DFT results

ωB97M-V//r2SCAN+rVV10 predicts that isopropoxodimethylaluminium adsorbed on a full inhibitor layer of bis(dimethylamino)dimethylsilane (bound by SiMe2(NMe2)2 + H* → SiC4H12N* + C2H7N; 2.1 per nm²), less one molecule per cell, on a-SiO2 (4.1 OH/nm²) (1.45 nm² supercell) (remark: not checked against measurements; one patch of a glass that a learned potential made; the reference layer relaxed to a lower form; the slab has a lower form) has an adsorption energy for molecular (undissociated) adsorption, negative if favourable of -1.59 eV. rev-vdW-DF2//r2SCAN+rVV10 gives tetrakis(tert-butoxo)hafnium adsorbed on a full inhibitor layer of pyridine (bound by pyridine → pyridine*; 2.5 per nm²) on pristine Ru(0001) (1.57 nm² supercell) (remark: not checked against measurements) an adsorption energy for molecular (undissociated) adsorption, negative if favourable of -0.97 eV. ωB97M-V//r2SCAN+rVV10 gives tricarbonyl(trimethylenemethane)ruthenium adsorbed on a full inhibitor layer of acetylacetone (enol) (bound by Hacac + OH* → C5H7O2* + H2O; 3.3 per nm²) on a-HfO2 (6.7 OH/nm²) (1.19 nm² supercell) (remark: not checked against measurements; one patch of a glass that a learned potential made) an adsorption energy for molecular (undissociated) adsorption, negative if favourable of -0.61 eV. optB88-vdW//r2SCAN+rVV10 predicts that tetrakis(ethylmethylamido)hafnium adsorbed on a full inhibitor layer of (dimethylamino)trimethylsilane (bound by SiMe3(NMe2) → SiC5H14N* + ½ H2; 2.0 per nm²) on pristine W(110) (1.48 nm² supercell) (remark: not checked against measurements; its electronic state is in doubt) has an adsorption energy for molecular (undissociated) adsorption, negative if favourable of -1.04 eV. RPBE//r2SCAN+rVV10 gives H2 adsorbed on a full inhibitor layer of hexanethiol (bound by HexSH → C6H13* + S* + ½ H2; 2.6 per nm²) on pristine Mo(110) (1.54 nm² supercell) (remark: r2SCAN+rVV10 missed its lab check on layers' densities and losses) an adsorption energy for molecular (undissociated) adsorption, negative if favourable of -0.07 eV. ωB97M-V//r2SCAN+rVV10 gives MoO2Cl2 adsorbed on a full inhibitor layer of methanesulfonic acid (bound by MeSO3H + NH2* → CH3SO3* + NH3; 3.4 per nm²) on non-crystalline Si3N4 with 4.3 surface NH2 and 4.3 surface NH per square nanometer (1.16 nm² supercell) (remark: not checked against measurements; one patch of a glass that a learned potential made; the slab has a lower form) an adsorption energy for molecular (undissociated) adsorption, negative if favourable of -0.86 eV. r2SCAN+rVV10 predicts that tricarbonyl(trimethylenemethane)ruthenium adsorbed on a full inhibitor layer of butylphosphonic acid (bound by BuPO3H2 → PC4H10O3* + ½ H2; 5.6 per nm²) on bare TiN(100) (1.78 nm² cell) (remark: not checked against measurements; its electronic state is in doubt) has an adsorption energy for molecular (undissociated) adsorption, negative if favourable of -0.36 eV.